## Mn2ZnAl(110) slab in P4/mmm, no. 123, t_film = 3.8 Å
DFT-PBEsol results
density of states within about 0.2 eV of the Fermi level: 1.061 states/eV per atom
spin polarisation near the Fermi level: -47.33 %
largest spin moment on one atom: 3.182 μB

## PtNiGeSi in P21/m, no. 11
DFT-r2SCAN results
density of states within about 0.2 eV of the Fermi level: 0.351 states/eV per atom

## MgScPtSi(10-10) slab in P63mc, no. 186, t_film = 3.7 Å
PW91 results
density of states within about 0.2 eV of the Fermi level: 1.064 states/eV per atom

## CoPdSi2(100) slab in P21, no. 4, t_film = 13.8 Å
PW91 results
density of states within about 0.2 eV of the Fermi level: 0.476 states/eV per atom

## Pd (palladium) in Fm-3m, no. 225, (110) face, t_film = 11.1 Å
DFT-PBE results
density of states within about 0.2 eV of the Fermi level: 2.317 states/eV per atom

## BeVMn in Ama2, (010) surface, 11.6 Å film
DFT-PBEsol results
remark: doubtful
density of states within about 0.2 eV of the Fermi level: 0.906 states/eV per atom

## InBi (indium bismuthide), film, in (100) orientation,, approximately 10 Å thick, with As on the outermost Bi sites
DFT (LDA) results
density of states within about 0.2 eV of the Fermi level: 0.304 states/eV per atom

## Be2B, (111) film, about 11 Å thick, with Mn for the outermost Be
DFT-PBEsol results
density of states within about 0.2 eV of the Fermi level: 0.549 states/eV per atom
spin polarisation near the Fermi level: -50.79 %
largest spin moment on one atom: 2.894 μB

## CaBAs(010) slab in C2/m, no. 12, t_film = 7.1 Å
DFT-r2SCAN results
remark: doubtful
density of states within about 0.2 eV of the Fermi level: 0.128 states/eV per atom

## TaNbRu2(100) slab in P2/m, no. 10, t_film = 13.5 Å
DFT-PBEsol results
density of states within about 0.2 eV of the Fermi level: 0.588 states/eV per atom

## MoAs2 (molybdenum diarsenide) in I4/mmm, no. 139
RPBE results
density of states within about 0.2 eV of the Fermi level: 0.672 states/eV per atom
mean Fermi velocity: 5.607 10⁵ m/s

## NbW(010) slab in Cmmm, no. 65, t_film = 4.5 Å
DFT (LDA) results
density of states within about 0.2 eV of the Fermi level: 1.191 states/eV per atom

## rock salt tantalum carbide(110) slab, t_film = 15.7 Å
DFT-PBEsol results
density of states within about 0.2 eV of the Fermi level: 0.340 states/eV per atom

## PdNiGe2(100) slab in Pmn21, no. 31, t_film = 3.5 Å
DFT-PBEsol results
density of states within about 0.2 eV of the Fermi level: 0.595 states/eV per atom

## WAs2 (tungsten diarsenide) in C2/m, no. 12, (110) face, t_film = 12.4 Å
DFT-r2SCAN results
density of states within about 0.2 eV of the Fermi level: 0.522 states/eV per atom

## Zr2SSe2Te in Pm, no. 6, two-dimensional structure, 2L
SCAN results
remark: doubtful
density of states within about 0.2 eV of the Fermi level: 0.082 states/eV per atom

## MoP in P-6m2, (11-20) surface, 8.0 Å film
DFT-PBEsol results
density of states within about 0.2 eV of the Fermi level: 0.917 states/eV per atom

## TiTaSiGe in Pmmn
DFT-PBEsol results
density of states within about 0.2 eV of the Fermi level: 0.463 states/eV per atom

## CoSi2 (cobalt disilicide), film, in (111) orientation,, thickness t ≈ 9 Å
WC results
density of states within about 0.2 eV of the Fermi level: 0.655 states/eV per atom

## face-centered tetragonal indium(001) slab, t_film = 6.8 Å
DFT-PBEsol results
remark: doubtful: the k-mesh, or the interpolation on it, may be too coarse
density of states within about 0.2 eV of the Fermi level: 0.425 states/eV per atom

## L12 Zr3Al(111) slab, t_film = 5.1 Å
WC results
density of states within about 0.2 eV of the Fermi level: 1.983 states/eV per atom

## Au6Ag in C2/m
PBE+D3 results
remark: doubtful: the k-mesh, or the interpolation on it, may be too coarse
density of states within about 0.2 eV of the Fermi level: 0.261 states/eV per atom

## Fe (iron), film, in (001) orientation,, approximately 13 Å thick, with Ta on the outermost Fe sites
WC results
density of states within about 0.2 eV of the Fermi level: 0.974 states/eV per atom
spin polarisation near the Fermi level: 16.58 %
largest spin moment on one atom: 2.375 μB

## rock salt titanium nitride(001) slab, t_film = 4.2 Å
PW91 results
density of states within about 0.2 eV of the Fermi level: 0.570 states/eV per atom

## ZrN (zirconium nitride), film, in (10-10) orientation,, approximately 8 Å thick, with Hf on the outermost Zr sites
DFT-PBEsol results
density of states within about 0.2 eV of the Fermi level: 0.381 states/eV per atom

## TiPtNiAl3 in Amm2, no. 38
DFT-r2SCAN results
density of states within about 0.2 eV of the Fermi level: 0.472 states/eV per atom

## Ti2HfCN2 in I4/mmm, no. 139
DFT-r2SCAN results
density of states within about 0.2 eV of the Fermi level: 0.355 states/eV per atom

## Cu5Al in P2/m, no. 10
DFT-PBE results
density of states within about 0.2 eV of the Fermi level: 0.323 states/eV per atom

## HfSeTe in P3m1, sheet, 2 layers
PBE+D3(BJ) results
density of states within about 0.2 eV of the Fermi level: 0.218 states/eV per atom

## Cu2Sb (dicopper antimonide) in P4/nmm, no. 129, (001) face, t_film = 6.1 Å
DFT (LDA) results
density of states within about 0.2 eV of the Fermi level: 0.383 states/eV per atom

## CoNiSi2(100) slab in P21, no. 4, t_film = 13.2 Å
DFT-PBEsol results
density of states within about 0.2 eV of the Fermi level: 0.343 states/eV per atom

## PdAuAl4 in R-3m, no. 166
DFT-PBE results
density of states within about 0.2 eV of the Fermi level: 0.344 states/eV per atom